With HSE12s, we obtain for beta-NaN₃ a theoretical bandgap of 5.6 eV. Calculations on the (110) ordered Hf₀.₈Ti₀.₂Zn surface (No. 123) (4.6 Å film) with r2SCAN (remark: doubtful: the cell's symmetry or starting geometry may have kept it from a lower structure) yield a mean nearest-neighbour distance of 2.733 angstrom, a geometric slab thickness excluding atomic radii of 2.991 angstrom and a minimum atomic pair distance r_min of 2.660 angstrom.